{"formula": "amorphous InGaZnO4 of low density (5.24 g/cm³)", "case": "Ga atom (bonded to 5 O; 3.53 Å from the defect) at an O vacancy holding one H (charge -1; as H on metal; the missing O was bonded to 1 Ga and 2 Zn; nearest metals Zn at 1.3 Å, Zn at 1.6 Å, Ga at 1.7 Å, In at 3.1 Å and Zn at 3.5 Å)", "xc": "r2SCAN", "remark": "not checked against measurements; a learned potential made the glass; metals trap two of the electrons, and in HSE06 such forms are almost never as stable as charge +1; without the cell's charged background, about 0.2 eV higher per unit of positive charge; with the core hole its sign may differ", "Ga 1s BE shift (initial state only) vs. mean Ga BE of the defect-free film [eV]": -0.12, "defect-induced initial-state shift in the Ga 1s binding energy of the same atom [eV]": -0.10}
{"formula": "amorphous Ga2O3", "case": "Ga atom (bonded to 4 O; to 5 O without the defect; 3.38 Å from the defect) at an O vacancy (charge 0; the missing O was bonded to 4 Ga; nearest metals Ga at 1.4 Å, Ga at 2.0 Å, Ga at 2.1 Å, Ga at 2.2 Å and Ga at 3.4 Å)", "xc": "r2SCAN", "remark": "not checked against measurements; a learned potential made the glass; with the core hole its sign may differ", "Ga 1s BE shift (initial state only) vs. mean Ga BE of the defect-free film [eV]": 0.12, "defect-induced initial-state shift in the Ga 1s binding energy of the same atom [eV]": -0.12}